Computed values

Compound  System  Functional  Remark  log10 of net reaction events per site per second at 150 °C, disregarding competing reactions  log10 of net reaction events per site per second at 250 °C, disregarding competing reactions  log10 of net reaction events per site per second at 350 °C, disregarding competing reactions  log10 of net reaction events per site per second at 450 °C, disregarding competing reactions
α-cristobalite SiO$_{2}$(101) with a surface OCH$_{3}$ density of 4.9 nm⁻²  reaction aniline → NHPh* + H* (by N-H scission, opening one of the surface's Si-O bonds), 1.63 nm² cell, gas at 10 Pa  transition-state theory on ωB97M-V//r2SCAN+rVV10  r2SCAN+rVV10 missed its lab check on sticking probabilities; the product can fall back, so it assumes a further step that takes 1 s; with estimated vibrations  -24.7  -22.9  -21.7  -20.8